Formula & Symmetry & Case & Theory & Remark & Result \\
\hline
Cu2SiO3 & Cmc21, no. 36 & mobile holes (h⁺) & HSE06 + SOC & - & highest power factor over relaxation time (300 K) 12 ×10¹⁰ W/(m K² s); highest power factor over relaxation time (600 K) 33 ×10¹⁰ W/(m K² s); highest power factor over relaxation time (900 K) 49 ×10¹⁰ W/(m K² s) \\
HfLi2F6 & P-31m, no. 162 & - & DFT (r2SCAN) & - & mean static permittivity 8.0; mean polar phonon 64 meV; mean phonon 38 meV \\
ZnBa3Si2 & P21/c, no. 14 & - & DFT (r2SCAN) & - & electronic permittivity 11.6; ionic permittivity 11.5; refractive index 3.41; birefringence 0.341; reflectance below the gap 0.298; electronic polarisability 42.1 Å³ per formula unit \\
Rh3HoC & Pm-3m, no. 221 & electron transport & r²SCAN + SOC & The undoped crystal's own electrons and holes change the coefficient by 10 μV/K or more up to 10²¹ per cm³ at 300 K, up to 10²¹ at 600 K and up to 10²¹ at 900 K, and the second set's often at heavier doping and lower temperature too. Those values hang on the overlap, and on giving electrons and holes the same relaxation time. r2SCAN can close a real gap. In the DFT code and without spin-orbit coupling, HSE06 gives these bands no gap & Seebeck coefficient at 900 K (doping 1e+18 per cm³) -5 μV/K; Seebeck coefficient at 900 K (doping 1e+19 per cm³) -5 μV/K; Seebeck coefficient at 900 K (doping 1e+20 per cm³) -8 μV/K; Seebeck coefficient at 900 K (doping 1e+21 per cm³) -28 μV/K \\